Computed values

Calculations on Cr on C's site in 3C-SiC (F-43m) (charge +1, 3 unpaired electrons, Cr relaxed off the site, like an interstitial beside a vacancy) with HSE06 hybrid DFT yield a Cr self-force constant along the softest principal axis of 14.3 eV/Å², an on-site IFC of Cr (intermediate axis) of 27.7 eV/Å² and a largest eigenvalue of the on-site force-constant matrix of Cr of 27.7 eV/Å².